We ran PBEsol on HSE06 geometries on O on N's site next to a vacancy of N in wurtzite GaN (P63mc) (charge +1, spin 1/2, about Cs symmetry, nucleus: Ga with 3 N at 1.94 to 1.97 Å, 3.12 Å from the atom with the most spin, mean of 2 alike) (remark: the isotropic part lacks core polarization) and found that its isotropic hyperfine parameter a(⁶⁹Ga) is 613 MHz and its dipolar hyperfine coupling T(⁶⁹Ga) (A∥ = A_iso + 2T) is 28.0 MHz.

When the Cd(Ga)-V(P) associate in zinc blende GaP (charge +1, spin 1/2, about Cs symmetry, nucleus: Ga with 4 P at 2.36 to 2.39 Å, 3.68 Å from the atom with the most spin, mean of 2 alike, the higher in isotropic coupling's size of 2 such) is calculated with PBEsol on HSE06 geometries (remark: this charge is never the stable one; the isotropic part lacks core polarization), the isotropic hyperfine parameter a(⁶⁹Ga) is 26.7 MHz and the dipolar hyperfine coupling T(⁶⁹Ga) (A∥ = A_iso + 2T) is 1.82 MHz.

We ran PBEsol on HSE06 geometries on the Li(Ga)-H(i) associate in monoclinic Ga2O3 (charge 0, spin 1/2, on the Ga site with 4 O at a mean 1.84 Å, about C1 symmetry, nucleus: Ga with 4 O at 1.83 to 1.86 Å, 3.28 Å from the atom with the most spin) (remark: the isotropic part lacks core polarization) and found that its isotropic hyperfine parameter a(⁶⁹Ga) is -22.0 MHz and its dipolar hyperfine coupling T(⁶⁹Ga) (A∥ = A_iso + 2T) is 0.68 MHz.

When Mg on Ga's site next to interstitial H in zinc-blende GaAs (F-43m) (charge -1, spin 1/2, about Cs symmetry, nucleus: Ga with 4 As at 2.44 to 2.46 Å, 7.95 Å from the atom with the most spin) is calculated with HSE (remark: this charge is never the stable one; not fully relaxed; the isotropic part lacks core polarization), the isotropic hyperfine parameter a(⁶⁹Ga) is 174 MHz and the dipolar hyperfine coupling T(⁶⁹Ga) (A∥ = A_iso + 2T) is 5.65 MHz.